Computed values

Q: What does HSEsol give for cubic Mg2AgSb (space group Fm-3m)?
A: The calculated E_gap is 0.00 eV.

Task: estimate the r²SCAN+D4 result for cubic SrMgZnAl (space group F-43m) (under an applied pressure of 1.5 GPa).
Answer: volume per atom 22.4 Å3/atom